Simulation summary

orthorhombic indium(II) sulfide by DFT-LDA -> enthalpy of formation -0.63 eV per atom; vs measured: formation enthalpy = -138.1 kJ/mol (298.15 K)
Ir2Al2Ge (P-3m1, trigonal) by BEEF-vdW -> enthalpy of formation -0.54 eV per atom
Sr2Sc2O5 (C2/m, monoclinic) by r²SCAN -> enthalpy of formation -3.42 eV per atom
AgCu2I4 (P-42m, tetragonal) by r²SCAN+SOC (remark: doubtful: it includes the strain energy of another functional's geometry) -> enthalpy of formation -0.37 eV per atom
Y2Pt2Ni (Immm, orthorhombic) by PET-OMat-S (machine-learned potential) -> enthalpy of formation -0.96 eV per atom
Be2HgZnTe4 (P3m1) by PET-OMat-S+D3(BJ) (machine-learned potential) -> enthalpy of formation -0.20 eV per atom
RhNiZn2 (P4/mmm, tetragonal) by PET-OMat-S (machine-learned potential) -> enthalpy of formation -0.34 eV per atom
KInS (Pnma, orthorhombic) by GGA-PBEsol -> enthalpy of formation -0.58 eV per atom